According to r²SCAN, triclinic YMo₃O₆ in #2 has a crystal density of 6.46 g cm⁻³, an energy relative to competing phases of 73 meV/atom, an E_coh per atom of 6.17 eV atom⁻¹ and a density of states at the Fermi level of 0.17 per eV per atom. At the r²SCAN level, L21 Ru₂TiGe shows a crystal density of 9.73 g cm⁻³, an energy relative to competing phases of -208 meV/atom and an E_coh per atom of 6.05 eV atom⁻¹.